Simulation summary

We ran r2SCAN+rVV10 on Bi1 Se2 Sn4 Te1 (P2/m) and found that its barycentre of the filled part of the Se 4p band referenced to the Fermi energy is -3.30 eV.

We ran r2SCAN on C1 Hf1 S1 Sc1 (P-3m1) and found that its barycentre of the filled part of the S 3p band referenced to the Fermi energy is -4.92 eV.

We ran r2SCAN+rVV10 on PuBi2 (Cmcm) and found that its barycentre of the filled part of the Bi 6p band referenced to the Fermi energy is -2.69 eV.

When La6 Sc1 Te8 (R-3) is calculated with r2SCAN+rVV10, the barycentre of the filled part of the Te 5s band referenced to the Fermi energy is -12.06 eV, the 5p-projected electron count per Te site in the occupied bands is 4.4 and the barycentre of the filled part of the Te 5p band referenced to the Fermi energy is -3.76 eV.

We ran r2SCAN+rVV10 on Y8Ge3PTe4 (R-3m) and found that its barycentre of the filled part of the P 3p band referenced to the Fermi energy is -3.07 eV, its 5s-projected electron count per Te site in the occupied bands is 1.6, its barycentre of the filled part of the Te 5s band referenced to the Fermi energy is -12.13 eV, its 5p-projected electron count per Te site in the occupied bands is 4.6 and its barycentre of the filled part of the Te 5p band referenced to the Fermi energy is -3.77 eV.

We ran r2SCAN on C2 Hf4 Sb1 Te1 (P-6m2) and found that its barycentre of the filled part of the Sb 5p band referenced to the Fermi energy is -3.32 eV, its 5s-projected electron count per Te site in the occupied bands is 1.6, its barycentre of the filled part of the Te 5s band referenced to the Fermi energy is -12.70 eV, its 5p-projected electron count per Te site in the occupied bands is 4.3 and its barycentre of the filled part of the Te 5p band referenced to the Fermi energy is -4.37 eV.

We ran r2SCAN+rVV10 on Cd1 Pu1 Sb2 (P4/nmm) and found that its barycentre of the filled part of the Sb 5s band referenced to the Fermi energy is -9.66 eV, its 5p-projected electron count per Sb site in the occupied bands is 3.4 and its barycentre of the filled part of the Sb 5p band referenced to the Fermi energy is -3.17 eV.

When Ba1 Co1 Pu1 S3 (Cmcm) is calculated with r2SCAN, the barycentre of the filled part of the Pu 5f band referenced to the Fermi energy is -0.81 eV, the 3p-projected electron count per S site in the occupied bands is 4.8 and the barycentre of the filled part of the S 3p band referenced to the Fermi energy is -3.79 eV.

When CaAg2SbS4 (I-4m2) is calculated with r2SCAN, the barycentre of the filled part of the S 3p band referenced to the Fermi energy is -2.83 eV.

We ran r2SCAN+rVV10 on La6 P5 Se1 (C2/m) and found that its barycentre of the filled part of the Se 4p band referenced to the Fermi energy is -3.82 eV.

When Cu2 S3 Sn1 (Cmc2<sub>1</sub>) is calculated with r2SCAN, the barycentre of the filled part of the S 3p band referenced to the Fermi energy is -4.48 eV.

When PbMo6S8 (R-3) is calculated with r2SCAN, the barycentre of the filled part of the S 3p band referenced to the Fermi energy is -3.72 eV.

We ran r2SCAN on Lu1 Mo6 Se8 (R-3) and found that its barycentre of the filled part of the Se 4p band referenced to the Fermi energy is -3.60 eV.

When La2PdCu3As4 (P-4m2) is calculated with r2SCAN, the barycentre of the filled part of the Cu 3d band referenced to the Fermi energy is -3.48 eV, the 4s-projected electron count per As site in the occupied bands is 1.6, the barycentre of the filled part of the As 4s band referenced to the Fermi energy is -11.43 eV, the 4p-projected electron count per As site in the occupied bands is 3.8 and the barycentre of the filled part of the As 4p band referenced to the Fermi energy is -3.74 eV.

We ran r2SCAN+rVV10 on Cu1 Ge2 Te4 (P-42m) and found that its barycentre of the filled part of the Te 5s band referenced to the Fermi energy is -11.89 eV, its 5p-projected electron count per Te site in the occupied bands is 4.2 and its barycentre of the filled part of the Te 5p band referenced to the Fermi energy is -3.47 eV.

We ran r2SCAN+rVV10 on Bi2 Cd1 Sn1 (I-42d) and found that its barycentre of the filled part of the Bi 6s band referenced to the Fermi energy is -11.12 eV, its 6p-projected electron count per Bi site in the occupied bands is 3.7 and its barycentre of the filled part of the Bi 6p band referenced to the Fermi energy is -2.42 eV.